Calculated properties

SrFe₂As₂ in I4/mmm, #139, (101) surface, outermost layer a half-occupied layer of Sr, subsurface Fe / r2SCAN meta-GGA / surface energy γ 1.00 J m⁻²
Hf₃TiN₄ in R3̄m, #166, (011̄8) surface, outermost layer Hf₃TiN₄, subsurface Hf₃TiN₄ / r2SCAN meta-GGA / surface energy γ 1.59 J m⁻²
Nb₂O₃F₃ in R3̄m, #166, (101̄1) surface, outermost layer a half-occupied layer of OF₂, subsurface Nb / r2SCAN meta-GGA / surface energy γ 1.02 J m⁻²
Sb2S6O21 in P-1, (012) surface, ending in O (out of SbSO) over SO (out of SO4), 2 O, Sb (out of SbO), half a plane of O, O (out of SbO), SO, S, 3 O (out of SO4), O, 3 O, O, S2O6, SbS (out of SbSO) and SbSO / r2SCAN+rVV10 / surface energy γ 0.26 J m⁻²
Ba2B2O5 in P21/c, (100) surface, ending in O over Ba and O / r2SCAN meta-GGA / surface energy γ 0.50 J m⁻²
CsBi₂Br₇ in P1̄, #2, (011) surface, outermost layer 2 Br, subsurface CsBr / r2SCAN+rVV10 / surface energy γ 0.21 J m⁻²
BaNd₂PtO₅ in P4/mbm, #127, (101) surface, outermost layer Nd, subsurface 2 O / r2SCAN meta-GGA / surface energy γ 1.31 J m⁻²
TiCoSi in Pnma, #62, (101) surface, outermost layer Si, subsurface Ti / r2SCAN meta-GGA / surface energy γ 2.28 J m⁻²
BaCrF₅ in P2₁2₁2₁, #19, (010) surface, outermost layer a half-occupied layer of F, subsurface BaCrF, F, a half-occupied layer of F and F / r2SCAN+U / surface energy γ 0.73 J m⁻²
Zn₃(BO₃)₂ in P1̄, #2, (110) surface, outermost layer ZnO, subsurface Zn₂O₃ / r2SCAN meta-GGA / surface energy γ 0.52 J m⁻²
LaAu₂ in P6/mmm, #191, (101̄1) surface, outermost layer Au, subsurface La / r2SCAN meta-GGA / surface energy γ 0.82 J m⁻²
Ag₂PdF₄ in I4/mmm, #139, (301) surface, outermost layer 2 F (out of AgF₂), subsurface Ag (out of AgF₂) and Pd / r2SCAN meta-GGA / surface energy γ 0.31 J m⁻²
Pd₂RhTe₄ in C2/m, #12, (110) surface, outermost layer Te, subsurface Pd / r2SCAN meta-GGA / surface energy γ 0.43 J m⁻²
K₄Ru₂OCl₁₀ in I4/mmm, #139, (001) surface, outermost layer a half-occupied layer of K, subsurface Cl / r2SCAN+rVV10 / surface energy γ 0.30 J m⁻²
rutile (TiO₂), (110) surface, outermost layer O, subsurface Ti₂O₂ / r2SCAN meta-GGA / surface energy γ 0.73 J m⁻² [measured: TiO2 (rutile, P42/mnm): mean surface energy 2.2 J/m² (surface enthalpy)]
V₂O₅ in C2/m, #12, (001) surface, outermost layer O, subsurface V / r2SCAN meta-GGA / surface energy γ 0.13 J m⁻²